| Formula | Space group | System | Theory | Remark | Result |
|---|---|---|---|---|---|
| Nd2Hg5 | Ibam | - | r2SCAN | - | B0 64 GPa |
| Hg4OS3 | P-43m | - | r2SCAN | - | average volume per atom 23.7 Å^3/atom |
| monoclinic Br2 F2 Ge1 | C2/c | - | r2SCAN+rVV10 | - | net magnetization 0.00 μB per atom |
| Sr2AlGe3 | Pnma | gap: HSE06, wavelength: 193, period: 100, width: 30, height: 150 | an index that was given by hand | with an index that was given by hand | extinction ratio of the wire grid at 193 nm 11.3 dB; wire-grid transmission for the passed polarisation at 193 nm 29 %; Re(ñ) of the film at 193 nm 0.88; thin-film extinction coefficient (k) at λ = 193 nm 2.24 |